Compound	Space group	Case	Functional	Average volume per atom [A^3/atom]
Al$_{2}$LiNi	Fm-3m	at 8 GPa	GGA-PBE	11.9
N$_{2}$OSiTi	Cc	-	MACE-MPA-0 (machine-learned potential)	14.4